Calculated properties

Q: What does PET-OMat-S+D3(BJ) (machine-learned potential) give for the (100) SnMgK<sub>2</sub>Te<sub>4</sub> surface [#121] (film 17.1 angstroms in thickness)?
A: The specific surface energy is 0.33 J m-2.